Simulation summary

Task: estimate the optB88-vdW//rev-vdW-DF2 result for the step SiH<sub>3</sub>Cl* → SiH<sub>2</sub>Cl* + H* on O-precovered CsCl-type RuSi(110) (Ru/Si termination, 13.4 O nm⁻²) (cell cross-section 0.97 nm^2) (remark: the same calculation in rev-vdW-DF2 missed its lab check on clean surfaces' barriers; the surface itself rearranges; the layer rearranges into a lower form than its reference; it may split as it lands; the layer has a lower arrangement that the search missed; counts from the reactant's rearranged layer; may include a further rebuilding of the surface).
Answer: transition-state energy relative to the adsorbed reactant 1.67 eV

Task: estimate the r²SCAN result for Co_i in amorphous Nb<sub>2</sub>O<sub>5</sub> (q = +3, midgap Fermi level, mean over the most stable site in each supercell) (remark: not checked against measurements; a learned potential made the glass; the glass settled further in some cells).
Answer: insertion energy relative to bulk Co -1.55 eV and solution energy (atomic Co reference) -6.18 eV

Q: What does r2SCAN-D4//ωB97X-D3(BJ) give for the gas-phase ion-pair formation e⁻ + Cr(CO)5(SMe2) → Cr(CO)4(SMe2)⁻ + CO⁺ + e⁻ (remark: not checked against measurements)?
A: The 0 K thermochemical threshold energy is 13.96 eV.

Task: estimate the transition-state theory on r2SCAN+rVV10 result for the reaction Sn-O + NH3 → Sn-NH2 + H-O of one molecule with one Sn-O bond in SnO<sub>2</sub> with an amorphous structure (single representative site, r(Sn–O) = 2.12 Å, 6 O on the attacked Sn, 4 Sn on the leaving O, angles to the bond 95°/100°/117°) (remark: not checked against measurements; a learned potential made the glass; other bonds change too; the search is unsure in glasses with a metal; no tunnelling or back reaction).
Answer: log₁₀ of the pseudo-first-order rate constant per bond in s⁻¹, in equilibrium with gas at 1 bar and 400 °C -16.0 and log₁₀ of the pseudo-first-order rate constant per bond in s⁻¹, in equilibrium with gas at 1 bar and 900 °C -7.4

Task: estimate the r²SCAN result for iron at the hafnium position in HZO (Pc) (M<sub>tot</sub> = 4 μ_B at q = +2, M<sub>tot</sub> = 5 μ_B at q = +1, metastable state at q = +1) (remark: the same atoms are lower as another defect; a lower electronic state was found; such values missed their lab check).
Answer: effective phonon energy at charge +2, +2/+1 configuration coordinate 31 meV, Franck–Condon energy E<sub>FC</sub> in final charge state +1, from the ground-state geometry of initial charge state +2 1.17 eV, HR factor, q = +1, starting at the q = +2 geometry 35, effective phonon energy at charge +1, +2/+1 configuration coordinate 28 meV and free-to-bound emission linewidth at 0 K (electron capture in charge state +2) 0.52 eV

Q: What does r2SCAN on r2SCAN+rVV10 geometries give for one N2 molecule in ZrSiO<sub>4</sub> with an amorphous structure (lowest-energy solute site in one amorphous cell, centred 2.44 Å from the nearest atom of the solute-free host, minimum solute–host separation r(N–O) = 2.52 Å) (remark: not checked against measurements; a learned potential made the glass; bonds of the glass change)?
A: The binding energy of the dissolved species in the host (free gas as zero, negative if bound) is 0.51 eV.

Task: estimate the harmonic transition-state theory on rev-vdW-DF2 result for the surface reaction HCOOH_ads → HCOO_ads + H_ads on Ir(111) with 2.9 × 10¹⁴ cm⁻² of preadsorbed CH<sub>2</sub>CHCH<sub>2</sub> (cell cross-section 1.03 nm^2) (remark: this method missed its lab check on clean surfaces' barriers).
Answer: log₁₀ of the forward rate constant k<sub>f</sub> (s⁻¹) at 200 °C 12.6, log₁₀ of the forward rate constant k<sub>f</sub> (s⁻¹) at 300 °C 12.6, log₁₀ of the forward rate constant k<sub>f</sub> (s⁻¹) at 400 °C 12.6 and lg(k<sub>rev</sub>/s⁻¹) at 300 °C, site-normalised, unit coverages 6.6

Q: What does PBEsol on rescaled r2SCAN geometries give for S bound to the Ti vacancy in titanium monosilicide (Pnma) (S coordinated by 1 Si + 4 Ti, Si host atoms displaced from ideal positions, incl. vacancy formation energy, S supplied by H<sub>2</sub>S with H<sub>2</sub> given off, removed Ti referred to pure Ti) (remark: not checked against measurements)?
A: The solution energy E<sub>sol</sub> excluding zero-point energy is 3.19 eV and the heat of solution with the ZPE correction calculated in r2SCAN is 3.11 eV.

Task: estimate the r²SCAN result for a Ga atom (bonded to 4 O; 3.65 Å from the defect) at an O vacancy holding two H (charge 0; as two H on metals; the missing O was bonded to 1 In and 2 Zn; nearest metals Zn at 2.0 Å, In at 2.0 Å, Zn at 2.3 Å, In at 3.2 Å and Ga at 3.5 Å) in a-InGaZnO (In:Ga:Zn = 3:1:2) (remark: such values missed their lab check; a learned potential made the glass).
Answer: ⁷¹Ga quadrupolar coupling constant C_Q 13.4 MHz and quadrupolar asymmetry parameter η<sub>Q</sub> 0.65

Q: What does r²SCAN give for H interstitial in amorphous In-Sn-O (In:Sn = 5:1) (q = -1, H attached to an O that binds In at 2.23 Å, 2.25 Å and 2.47 Å, with the second-nearest O 1.75 Å from H) (remark: a learned potential made the glass; this method's wavenumbers just missed their lab check)?
A: The harmonic O–H stretch wavenumber is 3274 cm⁻¹, the O-H bond length is 0.988 angstrom and the Bader charge on H is 0.61 e.

Q: What does r2SCAN ΔSCF on r2SCAN+rVV10 geometries give for a Cl atom (bonded to Si) of intact adsorbed SiCl4 on hydroxylated (-111) surface of monoclinic ZrO<sub>2</sub> with 4.5 bridging OH groups per nm² (coverage = 0.75/nm2) (remark: not checked against measurements; partly dissociated, with a bond stretched by over 18%; a bond of the surface opens)?
A: The E<sub>B</sub>(Cl 2p3/2) − E<sub>B</sub>(Cl 2p3/2, Cl bonded to Si in SiCl<sub>4</sub> gas) is -3.48 eV, the initial-state component of the Cl 2p3/2 binding energy shift with respect to Cl bound to Si in gaseous SiCl<sub>4</sub> is -2.20 eV and the Cl 2p3/2 core-level shift minus its initial-state part, relative to Cl bonded to Si in gas-phase SiCl<sub>4</sub> is -1.28 eV.

Q: What does rev-vdW-DF2 give for Ru(CO)<sub>2</sub>* dissociation into Ru(CO)* and CO* on the Al/Ru-terminated RuAl(110) surface (remark: this method puts whole depositions too far uphill)?
A: The reaction energy for separately adsorbed reactants and products is 0.37 eV.

Q: What does rev-vdW-DF2 give for an ordered monolayer of the amine C12H27N (R-NH2 → RNH2*, R = dodecyl) on clean Al(111) single-crystal surface (3.63 molecules/nm², 1 per cell) (remark: this kind of calculation missed its lab check; such tilts were far too large)?
A: The polar angle of the tail axis measured from the substrate normal is 49 degrees.

Q: What does DD-PBE0 on HSE06 geometries give for Mg on Ti's site next to a vacancy of O in tetragonal SrTiO3 (I4/mcm) (charge +1, spin 1/2, on the O site with 4 Sr and 2 Ti at a mean 2.49 Å, about C1 symmetry, nucleus: Ti with 5 O at 1.76 to 1.95 Å, 1.94 Å from the atom with the most spin) (remark: this charge is never the stable one; some of the distortion may be the host's own)?
A: The isotropic hyperfine parameter a for ⁴⁷Ti is 5.09 MHz, the dipolar hyperfine constant T for ⁴⁷Ti (A∥ = a<sub>iso</sub> + 2T) is -0.08 MHz, the ⁴⁷Ti quadrupolar coupling constant is 44.4 MHz and the net spin within the atom's Voronoi cell is -0.036 electrons.

Q: What does HSE06 on r2SCAN geometries give for As-on-Ga substitution at the P-core perfect 60° dislocation of gallium phosphide (F-43m) (Burgers vector 1/2⟨110⟩, line along ⟨110⟩, glide plane (111), core structure: glide set, with a 5/7 ring and a single period, one defect per 15.4 Å of line) (remark: the same calculation in r2SCAN missed its lab check in Si)?
A: The dislocation binding energy for a Fermi level 0.68 eV above the valence band maximum, positive if attractive is 1.37 eV and the dislocation binding energy for a Fermi level 1.51 eV above the valence band maximum, positive if attractive is 1.29 eV.

Q: What does PBE0-D3(BJ)/SMD//B3LYP-D4 give for the cleavage of the Si–Si bond in the Si cluster model Si(SiH<sub>3</sub>)<sub>2</sub>(OH)-SiH<sub>3</sub> by NH<sub>3</sub> in water (associative pathway, 3 additional explicit waters, etchant concentration 1 mol/L) (remark: this method missed its lab check; rough, as its top isn't a saddle)?
A: The Δ‡G at 25 °C (greatest increase from the reactants or any preceding local minimum) is 117.1 kJ/mol and the log10 k (Eyring, per bond, k in s⁻¹, 25 °C, 1 M etchant) is -7.7.